r²SCAN run on Sr2LaIn3 (Cmmm) finished: indium 5p occupation number per atom = 2.4, indium 5p band centre (filled states only, Fermi level at zero) = -1.35 eV
r2SCAN+rVV10 run on C₁₂H₁₇NS (P2₁) finished: sulfur 3p occupation number per atom = 4.0, centroid of the occupied S 3p PDOS (E_VBM = 0) = -2.37 eV